Simulation summary

| crystal | symmetry | functional | remark | hole mass (harmonic mean over directions) [m_e] |
|---|---|---|---|---|
| YLaSiGeO₇ | P1, No. 1 | DFT-r2SCAN | doubtful | 3.044 |